When (HF)3(NF3) [R3, no. 146] is calculated with HSE06, the theoretical band gap is 9.3 eV.